Simulation summary

YbIr, (110) film, about 12 Å thick by r2SCAN+SOC -> electronic density of states near the Fermi level (within about 0.2 eV) 0.628 states/eV per atom
ZrNi₅Al₄(110) [P4/mmm, tetragonal], film thickness 8.2 Å by N12 -> electronic density of states near the Fermi level (within about 0.2 eV) 0.690 states/eV per atom
TaIrCo(10-10) [P6₃/mmc, hexagonal], film thickness 11.0 Å by N12 -> electronic density of states near the Fermi level (within about 0.2 eV) 0.757 states/eV per atom
TiW₄(110) [I4/m, tetragonal], film thickness 5.0 Å by MS-PBEl -> electronic density of states near the Fermi level (within about 0.2 eV) 0.918 states/eV per atom
Ba4GaO [Pmn21], (100) surface, 10.6 Å film by vdW-DF3-opt2 -> electronic density of states near the Fermi level (within about 0.2 eV) 0.777 states/eV per atom
Ta2RuN3 [P-62m] by mBEEF -> electronic density of states near the Fermi level (within about 0.2 eV) 0.336 states/eV per atom
ZrTa2C3 [C2/c], (010) surface, 14.3 Å film by MVS -> electronic density of states near the Fermi level (within about 0.2 eV) 0.278 states/eV per atom
MgCu₄P₂(001) [P4₂/mnm, tetragonal], film thickness 7.4 Å by r2SCAN -> electronic density of states near the Fermi level (within about 0.2 eV) 0.359 states/eV per atom
HfTiNi₂(010) [P2₁/m, monoclinic], film thickness 9.9 Å by MS1 -> electronic density of states near the Fermi level (within about 0.2 eV) 0.844 states/eV per atom
Mg₄IrRh₃(10-10) [R-3m, rhombohedral], film thickness 3.8 Å by PBEsol -> electronic density of states near the Fermi level (within about 0.2 eV) 0.965 states/eV per atom
VSn₂S₄Se₂ [C2/m, monoclinic], two-dimensional structure, 1L by rev-vdW-DF2 -> electronic density of states near the Fermi level (within about 0.2 eV) 0.507 states/eV per atom, spin polarisation of the electronic states near the Fermi level 74.53 %, largest local magnetic moment (spin contribution) 0.979 Bohr magnetons
TaB₂(100) [I4₁/amd, tetragonal], film thickness 4.8 Å by PBEsol -> electronic density of states near the Fermi level (within about 0.2 eV) 0.420 states/eV per atom
RhPtCu₂(11-20) [R3m, rhombohedral], film thickness 5.3 Å by r2SCAN+SOC -> electronic density of states near the Fermi level (within about 0.2 eV) 1.138 states/eV per atom
Fe₃Si(0001) [P6₃/mmc, hexagonal], film thickness 6.1 Å by HSEsol -> electronic density of states near the Fermi level (within about 0.2 eV) 0.307 states/eV per atom, spin polarisation of the electronic states near the Fermi level -10.68 %, largest local magnetic moment (spin contribution) 2.936 Bohr magnetons
Y₂Cr₂CSi₂ [C2/m, monoclinic] by PBEsol -> electronic density of states near the Fermi level (within about 0.2 eV) 0.405 states/eV per atom, GH 84.40 GPa, aggregate Young's modulus Y (VRH) 211.8 GPa, Poisson's ratio (Hill) 0.255, polycrystalline P-wave velocity 6.926 km/s, polycrystalline transverse sound velocity 3.972 km/s
BaLa2O2 [I4/mmm] by r2SCAN-L -> electronic density of states near the Fermi level (within about 0.2 eV) 0.945 states/eV per atom